First-principles data

* TiWRu$_{3}$Al$_{3}$ [Pmm2]: r2SCAN (remark: doubtful: a label or description may not fit the structure that was computed) mean bond length between the W site and its 14 nearest neighbours 2.877 Å